DFT results

Crystal; Symmetry; Theory; Result
BBe3N3; P6_3mc, No. 186; DFT (r2SCAN); bulk modulus 254 GPa
LiMoO2; Fd-3m; r²SCAN+U; "shear modulus 35 GPa; Young's modulus 95 GPa"
Hf2In2N; P-3m1, No. 164; DFT (r2SCAN); volume 18.2 Å³ per atom
HfMo2O8; P-31c; r²SCAN+U; energy of formation -2.45 eV per atom
Mn3Pd6Sn; C2/m, No. 12; DFT (r2SCAN); volume 15.3 Å³ per atom
RhS8V4; P-1, No. 2; DFT (r2SCAN); "density 4.22 g/cm³; energy above competing phases 18 meV/atom; cohesive energy 4.74 eV/atom"
(11-21)-oriented CaCu5-type lanthanum pentanickel surface; P6/mmm, No. 191; DFT (r2SCAN); surface energy 1.81 J/m²
N2NbTi; P4/nmm, No. 129; DFT (r2SCAN); bulk modulus 309 GPa
Hf3Lu2; Cmcm, No. 63; DFT (r2SCAN); calculated band gap 0.00 eV
N2SbZr2; P-3m1, No. 164; DFT (r2SCAN); energy of formation -1.46 eV per atom
In3SbAs2; Cmc21; QSGW; calculated band gap 0.48 eV
AlGeTeY; P-3m1, No. 164; r²SCAN+rVV10; "shear modulus 20 GPa; Young's modulus 51 GPa"